Simulation summary

Compound; Symmetry; Case; Theory; Remark; E_surf [J/m²]
BaCuGaP2; I-4m2; (100) surface, 7.9 Å film; vdW-DF-cx; doubtful: it includes the strain energy of another functional's geometry; 0.85
(11-20) hexagonal intermetallic AgAl3 surface; P-6m2, #187; 10.1 Å film; EAM (force field); -; 1.08